DFT results

| formula | case | functional | remark | result |
|---|---|---|---|---|
| a-HfO2 slab with 6.7 surface OH per nm² | reaction Ru(tmm)(CO)3 → Ru(tmm)(CO)2* + CO (Ru(tmm)(CO)3 = tricarbonyl(trimethylenemethane)ruthenium) at a full inhibitor layer of ethanol (bound by EtOH + OH* → C2H5O* + H2O; 5.9 per nm²), less one molecule per cell,, 1.19 nm² cell | r²SCAN+rVV10 | not checked against measurements; one patch of a glass that a learned potential made | transition-state energy (relative to the separated reactants) 1.67 eV; activation barrier (from the adsorbed state) 2.34 eV; shift of the transition-state energy by the inhibitor (inhibited less uninhibited surface, each at its best site) 0.97 eV; reaction energy (from the separated reactants to the adsorbed products) 1.47 eV; reaction energy (from the separated reactants to the separated products) 1.94 eV |
| GaN (P63mc) at a doping level of 1.2×10²¹ cm⁻³ (2.78% substitution of Ga by Zn) | periodic array of neutral dopants, at the undoped r2SCAN lattice, no spin-orbit coupling | LAK on r²SCAN geometries | not checked against measurements | shift of the valence band edge on doping (aligned at the host's cores) 0.154 eV; spectral weight kept by the valence band edge 80 %; share of the valence band edge on Zn 6.5 %; shift of the conduction band edge on doping (aligned at the host's cores) 0.064 eV; spectral weight kept by the conduction band edge 100 %; share of the conduction band edge on Zn 0.7 % |
| substitutional C on the Se site in a freestanding puckered SnSe monolayer | - | r²SCAN+rVV10 | depends on the cell's size; one charge is never the lowest in HSE06 (negative U); such values missed their lab check | transition level above valence band (+1/0) -0.15 eV; transition level below conduction band (+1/0) 1.53 eV; transition level relative to the vacuum level (+1/0) -4.80 eV |
| amorphous In-Ga-Zn-O (In:Ga:Zn = 5:1:6) | O atom (neighbours Zn at 1.98 Å (which has 4 O), In at 2.07 Å (4 O), Zn at 2.09 Å (4 O), Zn at 2.13 Å (4 O); 2.54 Å from the defect) at an O vacancy (charge +2; the missing O was bonded to 2 In and 2 Zn; nearest metals In at 2.5 Å, Zn at 2.6 Å, Zn at 2.6 Å, Zn at 2.6 Å and In at 2.7 Å) | HSE06 ΔSCF on r²SCAN geometries | not checked against measurements; a learned potential made the glass; without the cell's charged background, about 0.2 eV higher per unit of positive charge | core-level O 1s binding-energy shift (relative to its element's mean in the defect-free film) 0.74 eV |
| free-standing ZrO2 slab (parent phase: polar orthorhombic Pca21, orientation: (010), cation layers: 2) | polar axis c, with 2 H2O taken up on each face per 27 Å² cell | r²SCAN+rVV10 | not checked against measurements | mean bond length of O bound to 4 cations (at the surface) 2.18 Å; mean Bader charge of O bound to 4 cations (at the surface) -1.34 e; mean bond length of OH bound to 1 cation (at the surface) 2.00 Å; mean Bader charge of OH bound to 1 cation (at the surface) -0.66 e; mean bond length of OH bound to 2 cations (at the surface) 2.18 Å; mean Bader charge of OH bound to 2 cations (at the surface) -0.69 e |
| amorphous SiO2 with 4.1 OH per nm² | reaction O-H* + Hf(MeCp)2Me(OMe) → O-Hf(MeCp)2Me* + MeOH (Hf(MeCp)2Me(OMe) = methoxo(methyl)bis(methylcyclopentadienyl)hafnium), 1.45 nm² cell | rev-vdW-DF2//r²SCAN+rVV10 | r2SCAN+rVV10 missed its lab check on barriers; one patch of a glass that a learned potential made; the reference surface relaxed to a lower form; the slab has a lower form | activation barrier (from the adsorbed state) 0.72 eV; transition-state energy (relative to the separated reactants) -0.73 eV |
| clean Mo(110) surface | C atom (bonded to 3 H and C; one of 2 alike) of intact adsorbed Ru(EtCp)2, coverage 0.89 per nm² | r²SCAN+rVV10 | partly dissociated, with a bond stretched by over 18% | shortest bond length C-H 1.09 Å; longest bond length C-H 1.11 Å; bond length C-C 1.52 Å; height above the adsorbate-free surface's top heavy atom 3.0 Å |
| reaction Co(tmeda)Cl2(g) + 16/3 SiH2I2(g) → CoSi2(s) + tmeda(g) + 8/3 SiI4(g) + 2/3 SiHCl3(g) + 5 H2(g) | tmeda: tetramethylethylenediamine | ωB97M-V with measured sublimation enthalpies and rev-vdW-DF2's formation energy of the solid | this method missed its lab check | reaction enthalpy at 298 K -1.85 eV |
| initially clean asymmetric-dimer Si(100)-p(2×2) with Cl added to a coverage of 10.2 × 10¹⁴ atoms/cm² | recoil ejection of SiCl3 from the surface, kick along the outward normal to the group SiCl3 as a whole, which has 1 Si-Si bond to the surface and whose Si lies 1.03 Å below the highest atom, 1.18 nm² cell at 0 K | r²SCAN+rVV10 on r²SCAN geometries | the same calculation in r2SCAN missed its lab check on differences between elements' cohesive energies | frozen-atom removal energy (to take neutral SiCl3 far away with every atom frozen) 2.94 eV |
| RuCl2(CO) on Ru(0001) with 5.9 preadsorbed Cl atoms per nm² | 1.02 nm² cell | optB88-vdW//rev-vdW-DF2 | the same calculation in rev-vdW-DF2 missed its lab check on clean surfaces; an adsorbed state may be short-lived | formation energy (against Ru(s), CH4(g), H2O(g), HCl(g) and H2(g)) 0.76 eV; change in adsorption energy from the clean surface (positive if weaker) 1.47 eV |
| amorphous Ga2O3 | Ga atom (bonded to 5 O; to 4 O without the defect; 3.70 Å from the defect) at an O vacancy holding one H (charge -1; as H on metal; the missing O was bonded to 3 Ga; nearest metals Ga at 1.3 Å, Ga at 1.8 Å, Ga at 2.5 Å, Ga at 3.0 Å and Ga at 3.1 Å) | HSE06 on r²SCAN geometries | such values missed their lab check; a learned potential made the glass; metals trap two of the electrons, and in HSE06 such forms are almost never as stable as charge +1; the sign means little, as η is near 1 | quadrupole coupling C_Q of ⁷¹Ga -11.8 MHz |
| Pbcn SnO2 (110) slab model (α-PbO2 prototype, 6 cation layers, no substrate) | indexed on a 4.7 × 5.7 × 5.2 Å cell, bare | r²SCAN+rVV10 | not checked against measurements | effective coordination number in cation layer 1 (counted from the surface, mean of both faces) 5.4; effective coordination number in cation layer 2 (counted from the surface, mean of both faces) 5.9; effective coordination number in cation layer 3 (counted from the surface, mean of both faces) 6.0 |